Relaxed structures from a DFT study of a free-standing (0001) film of 7 cation layers cut from α (corundum, R-3c) Al2O3; indexed on a 4.8 × 4.8 × 13.0 Å cell, 2×2 cell, bare, doped with 1 Sc for Al per 78 Å² cell

They can include metastable forms, forms that only their symmetry keeps from distorting, and reference structures, such as a clean host or a free molecule. Many lattices were held, and may come from another functional. Learned potentials proposed many of the starting structures, and made any amorphous part.

A film (55 Al, 84 O and 1 Sc atoms), relaxed in r2SCAN+rVV10:
140
Lattice="9.4992 0 0 4.7496 8.2266 0 0 0 27.9" pbc="T T F"
Al 0.003 0 6.985
Al 4.753 0 6.984
Al 2.378 4.113 6.985
Al 7.128 4.113 6.985
O 1.684 0.04 7.129
O 6.433 0.04 7.129
O 3.878 1.435 7.129
O 8.628 1.435 7.129
O 1.572 2.637 7.129
O 6.322 2.638 7.129
O 4.059 4.153 7.129
O 8.808 4.153 7.129
O 6.253 5.549 7.129
O 11.002 5.549 7.129
O 3.947 6.751 7.129
O 8.697 6.751 7.129
Al 4.753 2.742 8.005
Al 9.503 2.742 8.006
Al 7.128 6.855 8.005
Al 11.877 6.855 8.005
Al 2.378 1.371 8.269
Al 7.128 1.371 8.269
Al 4.753 5.484 8.269
Al 9.503 5.484 8.269
O 5.49 1.461 9.275
O 10.24 1.461 9.275
O 3.276 2.744 9.275
O 8.025 2.744 9.275
O 5.494 4.02 9.275
O 10.244 4.02 9.275
O 7.865 5.574 9.275
O 12.615 5.574 9.275
O 5.651 6.857 9.275
O 10.4 6.857 9.275
O 7.869 8.134 9.275
O 12.619 8.134 9.275
Al 0.004 0 10.157
Al 4.754 0 10.156
Al 2.379 4.113 10.157
Al 7.128 4.113 10.157
Al 4.754 2.742 10.6
Al 9.504 2.742 10.601
Al 7.129 6.855 10.6
Al 11.878 6.855 10.6
O 4.031 1.264 11.452
O 8.781 1.264 11.453
O 6.396 2.855 11.453
O 11.145 2.855 11.453
O 3.835 4.107 11.452
O 8.585 4.107 11.453
O 6.406 5.377 11.453
O 11.155 5.376 11.453
O 8.771 6.968 11.452
O 13.52 6.968 11.453
O 6.21 8.221 11.453
O 10.96 8.221 11.452
Al 2.379 1.371 12.286
Al 7.129 1.371 12.286
Al 4.754 5.484 12.283
Al 9.504 5.483 12.286
Al 0.005 0.001 12.781
Al 4.754 -0.001 12.778
Al 2.378 4.112 12.781
Al 7.13 4.111 12.781
O 3.107 0.112 13.61
O 7.856 0.112 13.612
O 0.926 1.371 13.615
O 5.676 1.37 13.61
O 3.106 2.629 13.612
O 7.856 2.629 13.614
O 5.48 4.226 13.61
O 10.23 4.225 13.614
O 3.302 5.484 13.61
O 8.051 5.484 13.612
O 5.481 6.742 13.61
O 10.23 6.743 13.61
Al 4.754 2.741 14.438
Al 7.13 6.855 14.438
Al 11.878 6.855 14.438
Al 9.504 2.742 14.461
Al 2.378 1.371 14.938
Al 7.131 1.372 14.938
Al 4.754 5.484 14.936
Al 9.504 5.482 14.938
O 4.029 1.475 15.771
O 8.778 1.48 15.775
O 6.203 2.748 15.764
O 10.96 2.744 15.775
O 4.017 4.003 15.77
O 8.774 4.002 15.775
O 6.405 5.586 15.77
O 11.159 5.597 15.764
O 8.588 6.861 15.771
O 13.339 6.863 15.77
O 6.399 8.107 15.764
O 11.144 8.116 15.771
Al 0.011 0.006 16.619
Al 4.754 0 16.626
Al 7.131 4.104 16.619
Al 11.87 4.115 16.619
Al 4.749 2.743 17.054
Al 9.504 2.742 17.112
Al 7.13 6.85 17.054
Al 11.882 6.858 17.054
O 0.747 1.259 17.932
O 3.123 2.835 17.945
O 7.848 2.839 17.932
O 10.416 4.127 17.932
O 7.863 5.396 17.945
O 12.774 8.221 17.945
O 5.486 1.29 17.957
O 5.64 4.1 17.959
O 12.611 5.409 17.959
O 5.509 6.943 17.959
O 10.255 6.947 17.957
O 8.02 8.215 17.957
Al 2.363 1.379 18.951
Al 7.143 1.381 18.951
Al 4.754 5.484 18.958
Al 9.504 5.466 18.951
Al 4.754 0 19.223
Al 9.506 0.018 19.211
Al 7.143 4.101 19.211
Al 11.86 4.106 19.211
O 1.565 0.115 20.117
O 6.324 0.107 20.091
O 3.875 1.306 20.091
O 8.621 1.301 20.085
O 1.693 2.698 20.084
Al 4.755 2.746 20.147
O 6.447 2.703 20.117
O 3.938 4.221 20.089
O 8.697 4.226 20.084
O 6.255 5.409 20.089
O 10.998 5.407 20.117
O 4.067 6.822 20.089
O 8.811 6.812 20.091
Al 7.124 6.855 20.146
Al 11.88 6.851 20.147
Sc 9.503 2.742 20.916

A film (55 Al, 84 O and 1 Sc atoms), relaxed in r2SCAN+rVV10:
140
Lattice="9.4992 0 0 4.7496 8.2266 0 0 0 27.3" pbc="T T F"
Al 4.749 0.003 6.98
Al 9.499 0.003 6.979
Al 7.124 4.117 6.98
Al 11.874 4.117 6.98
O 1.681 0.044 7.122
O 6.43 0.044 7.122
O 3.874 1.439 7.123
O 8.624 1.439 7.122
O 1.569 2.641 7.122
O 6.318 2.641 7.123
O 4.056 4.157 7.123
O 8.805 4.157 7.122
O 6.249 5.552 7.122
O 10.999 5.552 7.122
O 3.944 6.754 7.122
O 8.693 6.754 7.123
Al 4.75 2.745 7.998
Al 9.499 2.746 7.998
Al 7.124 6.859 7.998
Al 11.874 6.859 7.998
Al 2.375 1.375 8.262
Al 7.124 1.375 8.262
Al 4.749 5.488 8.262
Al 9.499 5.488 8.263
O 5.486 1.464 9.268
O 10.236 1.465 9.267
O 3.272 2.748 9.268
O 8.022 2.748 9.267
O 5.49 4.024 9.268
O 10.24 4.024 9.268
O 7.861 5.578 9.268
O 12.61 5.578 9.267
O 5.647 6.861 9.267
O 10.396 6.861 9.268
O 7.865 8.137 9.268
O 12.614 8.137 9.267
Al 9.499 0.003 10.148
Al 4.749 0.003 10.15
Al 7.125 4.116 10.15
Al 11.874 4.116 10.15
Al 4.749 2.745 10.592
Al 9.499 2.746 10.591
Al 7.125 6.858 10.591
Al 11.873 6.858 10.591
O 4.026 1.266 11.445
O 8.776 1.267 11.443
O 6.392 2.858 11.445
O 11.141 2.858 11.446
O 3.83 4.111 11.445
O 8.581 4.11 11.447
O 6.401 5.379 11.446
O 11.15 5.38 11.447
O 8.766 6.97 11.447
O 13.515 6.971 11.443
O 6.206 8.223 11.443
O 10.955 8.223 11.446
Al 2.374 1.373 12.276
Al 7.125 1.373 12.276
Al 4.749 5.488 12.276
Al 9.499 5.487 12.281
Al 4.75 0.003 12.774
Al 9.499 0.002 12.769
Al 7.124 4.116 12.774
Al 11.874 4.115 12.774
O 3.102 0.112 13.606
O 7.852 0.117 13.599
O 0.922 1.371 13.599
O 5.671 1.377 13.603
O 3.104 2.63 13.603
O 7.853 2.634 13.606
O 5.473 4.227 13.603
O 10.227 4.23 13.607
O 3.293 5.488 13.606
O 8.047 5.485 13.607
O 5.474 6.746 13.599
O 10.223 6.745 13.607
Al 4.749 2.745 14.44
Al 9.505 2.745 14.436
Al 7.121 6.853 14.436
Al 11.87 6.863 14.436
Al 2.379 1.369 14.926
Al 7.126 1.379 14.925
Al 4.743 5.486 14.926
Al 9.499 5.487 14.939
O 10.96 2.74 15.749
O 6.389 5.594 15.749
O 11.146 8.126 15.749
O 4.027 1.48 15.77
O 8.776 1.481 15.761
O 6.206 2.751 15.769
O 4.015 4.003 15.769
O 8.768 4.002 15.776
O 11.15 5.596 15.777
O 8.579 6.862 15.777
O 13.329 6.864 15.762
O 6.391 8.115 15.762
Al 4.76 0.012 16.622
Al 9.499 0.003 16.61
Al 2.377 4.102 16.622
Al 7.111 4.12 16.622
Al 4.749 2.745 17.071
Al 9.501 2.724 17.058
Al 7.105 6.866 17.059
Al 11.89 6.87 17.059
O 8.029 0.012 17.934
O 0.742 1.27 17.934
O 10.466 4.036 17.918
O 7.759 5.374 17.918
O 5.476 6.952 17.934
O 10.271 7.05 17.918
O 5.485 1.307 17.963
O 3.136 2.826 17.963
O 7.875 2.843 17.967
O 5.626 4.101 17.963
O 12.6 5.403 17.967
O 8.021 8.215 17.967
Al 2.365 1.375 18.951
Al 7.127 1.365 18.951
Al 4.754 5.494 18.952
Sc 9.499 5.487 18.984
Al 4.742 0.042 19.243
Al 9.499 0.002 19.194
Al 2.412 4.102 19.243
Al 7.093 4.09 19.243
O 1.547 0.126 20.096
O 6.327 0.091 20.098
O 3.853 1.331 20.109
O 8.618 1.281 20.096
O 1.662 2.705 20.098
O 6.421 2.675 20.109
O 3.973 4.227 20.109
O 6.258 5.437 20.098
O 4.082 6.827 20.097
Al 4.749 2.744 20.246
O 8.61 4.142 20.244
O 11.108 5.389 20.245
O 8.779 6.929 20.245
Al 9.487 2.705 20.321
Al 7.095 6.888 20.321
Al 11.914 6.868 20.321

A film (55 Al, 84 O and 1 Sc atoms), relaxed in r2SCAN+rVV10:
140
Lattice="9.4992 0 0 4.7496 8.2266 0 0 0 27.4" pbc="T T F"
Al 4.745 0.01 7.004
Al 9.494 0.01 7.004
Al 7.119 4.123 7.004
Al 11.869 4.123 7.004
O 1.676 0.049 7.148
O 6.426 0.05 7.147
O 3.87 1.445 7.147
O 8.619 1.446 7.147
O 1.565 2.647 7.147
O 6.314 2.647 7.147
O 4.051 4.163 7.147
O 8.8 4.163 7.147
O 6.245 5.559 7.148
O 10.994 5.559 7.147
O 3.94 6.761 7.147
O 8.689 6.761 7.148
Al 4.745 2.751 8.022
Al 9.495 2.752 8.022
Al 7.12 6.865 8.023
Al 11.87 6.865 8.022
Al 2.37 1.381 8.287
Al 7.12 1.381 8.287
Al 4.745 5.494 8.287
Al 9.495 5.494 8.287
O 5.482 1.47 9.292
O 10.231 1.47 9.293
O 3.268 2.753 9.292
O 8.018 2.753 9.292
O 5.486 4.029 9.293
O 10.236 4.029 9.292
O 7.857 5.583 9.293
O 12.606 5.583 9.292
O 5.643 6.866 9.294
O 10.392 6.866 9.293
O 7.861 8.143 9.293
O 12.61 8.143 9.292
Al 4.746 0.009 10.175
Al 9.494 0.008 10.175
Al 7.121 4.121 10.175
Al 11.87 4.122 10.173
Al 9.496 2.749 10.617
Al 4.746 2.75 10.617
Al 7.121 6.863 10.617
Al 11.869 6.863 10.617
O 1.451 0.002 11.47
O 6.202 0.004 11.47
O 4.024 1.273 11.471
O 8.771 1.271 11.47
O 6.389 2.861 11.47
O 11.139 2.864 11.468
O 3.825 4.115 11.468
O 8.578 4.113 11.471
O 6.398 5.384 11.47
O 11.148 5.383 11.468
O 8.763 6.977 11.47
O 13.51 6.976 11.471
Al 2.37 1.38 12.299
Al 7.121 1.378 12.301
Al 4.745 5.49 12.299
Al 9.497 5.492 12.299
Al 4.747 0.004 12.799
Al 9.497 0.009 12.799
Al 7.118 4.121 12.799
Al 11.871 4.12 12.797
O 3.094 0.125 13.622
O 7.851 0.121 13.634
O 0.912 1.395 13.617
O 5.667 1.374 13.635
O 3.096 2.639 13.634
O 7.844 2.639 13.634
O 5.461 4.219 13.617
O 10.226 4.233 13.634
O 3.292 5.488 13.634
O 8.05 5.492 13.622
O 5.47 6.743 13.622
O 10.24 6.747 13.617
Al 4.743 2.746 14.467
Al 9.494 2.753 14.467
Al 7.121 6.862 14.451
Al 11.876 6.862 14.467
Al 2.364 1.387 14.948
Al 4.742 5.48 14.947
Al 9.508 5.493 14.947
Al 7.121 1.378 14.95
O 6.402 5.529 15.731
O 8.636 6.906 15.732
O 6.326 8.152 15.732
O 4.02 1.496 15.797
O 8.763 1.496 15.798
O 6.199 2.74 15.798
O 10.955 2.756 15.806
O 4.012 4.009 15.806
O 8.774 4.005 15.797
O 11.147 5.596 15.806
O 13.32 6.86 15.797
O 11.152 8.124 15.798
Al 4.778 0.038 16.643
Al 9.454 0.019 16.643
Al 7.132 4.078 16.643
Al 11.871 4.12 16.662
Al 9.507 2.744 17.105
Al 4.747 2.761 17.105
Al 11.86 6.857 17.105
Sc 7.122 6.862 17.183
O 7.982 0.014 17.992
O 3.346 0.141 18.021
O 0.738 1.273 17.989
O 5.509 1.315 17.992
O 7.873 2.806 17.992
O 3.121 2.857 18.003
O 5.655 4.129 17.989
O 10.402 4.103 18.004
O 7.938 5.266 18.021
O 12.591 5.402 18.003
O 5.331 6.955 18.021
O 10.221 6.959 17.989
Al 2.381 1.401 19.021
Al 7.121 1.378 18.991
Al 4.723 5.488 19.021
Al 9.51 5.473 19.022
Al 4.752 0.033 19.268
Al 9.471 0 19.267
Al 7.141 4.103 19.268
Al 11.871 4.121 19.263
O 1.568 0.096 20.124
O 6.31 0.117 20.148
O 8.619 1.307 20.148
O 6.434 2.711 20.148
O 6.26 5.439 20.123
O 8.785 6.829 20.124
O 3.877 1.322 20.189
O 1.679 2.71 20.151
O 3.941 4.226 20.151
O 8.695 4.217 20.19
O 10.995 5.427 20.151
O 4.043 6.824 20.189
Al 9.497 2.739 20.294
Al 4.755 2.754 20.295
Al 11.862 6.868 20.296
Al 7.12 6.864 20.396

A film (55 Al, 84 O and 1 Sc atoms), relaxed in r2SCAN+rVV10:
140
Lattice="9.4992 0 0 4.7496 8.2266 0 0 0 27.3" pbc="T T F"
Al 7.117 4.11 7.004
Al 11.867 4.109 7.023
Al 9.491 8.222 7.004
Al 14.243 8.221 7.004
O 6.422 0.035 7.144
O 8.619 1.431 7.144
O 6.311 2.634 7.144
O 1.673 0.034 7.156
O 3.866 1.43 7.151
O 1.562 2.632 7.151
O 4.051 4.15 7.151
O 8.797 4.151 7.151
O 6.244 5.545 7.156
O 10.991 5.546 7.152
O 3.939 6.746 7.151
O 8.686 6.747 7.156
Al 4.744 2.736 8.022
Al 9.491 2.738 8.022
Al 7.118 6.851 8.033
Al 11.868 6.853 8.022
Al 2.367 1.367 8.293
Al 7.117 1.367 8.283
Al 4.743 5.479 8.293
Al 9.493 5.48 8.293
O 5.483 1.459 9.288
O 10.229 1.453 9.301
O 3.266 2.745 9.291
O 8.015 2.737 9.288
O 5.488 4.018 9.301
O 10.238 4.014 9.291
O 7.857 5.574 9.303
O 12.6 5.568 9.291
O 5.642 6.851 9.303
O 10.387 6.857 9.301
O 7.856 8.13 9.303
O 12.606 8.132 9.288
Al 4.739 0.005 10.178
Al 7.128 4.109 10.178
Al 11.868 4.109 10.183
Al 14.238 8.214 10.177
Al 4.748 2.747 10.614
Al 9.499 2.731 10.614
Al 7.118 6.852 10.629
Al 11.859 6.851 10.614
O 4.031 1.274 11.453
O 8.767 1.259 11.476
O 6.388 2.849 11.476
O 11.137 2.851 11.475
O 3.824 4.106 11.475
O 8.581 4.088 11.453
O 6.396 5.377 11.497
O 11.144 5.372 11.475
O 8.757 6.963 11.497
O 13.493 6.967 11.453
O 6.203 8.215 11.497
O 10.95 8.221 11.476
Al 2.387 1.39 12.314
Al 7.118 1.367 12.321
Al 4.715 5.485 12.314
Al 9.504 5.453 12.314
Al 4.782 0.012 12.793
Al 9.46 0.021 12.793
Al 7.114 4.068 12.793
Al 11.868 4.109 12.818
O 7.826 0.11 13.641
O 3.172 0.247 13.61
O 5.677 1.383 13.641
O 7.853 2.608 13.641
O 8.122 5.346 13.61
O 5.313 6.736 13.61
O 0.922 1.359 13.654
O 3.101 2.662 13.656
O 5.475 4.231 13.654
O 10.249 4.199 13.656
O 3.257 5.467 13.656
O 10.21 6.738 13.654
Sc 7.119 6.852 14.385
Al 4.749 2.741 14.491
Al 9.493 2.732 14.49
Al 11.863 6.854 14.49
Al 2.377 1.408 14.999
Al 7.119 1.367 14.984
Al 4.705 5.466 14.999
Al 9.525 5.454 14.999
O 4.029 1.474 15.823
O 8.768 1.475 15.818
O 6.201 2.742 15.818
O 10.945 2.756 15.827
O 4.003 3.986 15.827
O 8.757 3.989 15.823
O 11.158 5.586 15.827
O 13.32 6.864 15.824
O 11.137 8.111 15.818
O 6.34 5.559 15.878
O 8.628 6.823 15.878
O 6.389 8.173 15.878
Al 9.491 0.006 16.692
Al 7.112 4.102 16.692
Al 11.868 4.109 16.692
Al 9.504 8.22 16.692
Al 4.743 2.734 17.124
Al 9.49 2.742 17.124
Al 7.119 6.852 17.127
Al 11.873 6.852 17.125
O 5.483 1.274 18.005
O 10.22 1.29 18.022
O 3.107 2.829 18.005
O 7.856 2.829 18.005
O 5.634 4.091 18.022
O 10.39 4.11 18.005
O 7.851 5.386 18.014
O 12.608 5.388 18.005
O 5.483 6.95 18.014
O 10.251 6.946 18.022
O 8.022 8.218 18.014
O 12.766 8.224 18.005
Al 2.368 1.367 19.015
Al 7.118 1.367 19.018
Al 4.743 5.48 19.015
Al 9.493 5.48 19.015
Al 7.117 4.108 19.283
Al 11.868 4.109 19.282
Al 9.494 8.222 19.284
Al 14.242 8.223 19.283
O 1.564 0.101 20.157
O 6.312 0.103 20.159
O 3.87 1.306 20.152
O 8.615 1.3 20.159
O 1.676 2.698 20.156
O 6.427 2.696 20.159
O 3.936 4.215 20.156
O 8.689 4.21 20.152
O 6.242 5.416 20.156
O 10.992 5.413 20.156
O 4.045 6.811 20.152
O 8.799 6.81 20.157
Al 4.746 2.741 20.295
Al 9.495 2.734 20.295
Al 7.118 6.851 20.295
Al 11.863 6.852 20.296
